Simulation summary

| Compound | Symmetry | Case | Method | Result |
|---|---|---|---|---|
| Hf2O | Pnnm | (001) surface, 7.9 Å film | r2SCAN | γ_surf 2.03 J m⁻² |
| CoSn2 | I4/mcm | substitutional Nb impurity at the Sn site, 25% Nb | rSCAN | D(E) averaged from about 0.4 eV below to about 0.4 eV above E_F 0.631 states/eV per atom |